DFT results

At the SevenNet-0 (machine-learned potential) level, tetragonal CaScGaC$_2$ [P$\bar{4}$m2] shows an atomic volume of 16.3 A^3/atom.

At the PBE+D3(BJ) level, tetragonal KYTiTaO$_6$ [P4mm] shows an E$_{form}$ of -2.96 eV/atom.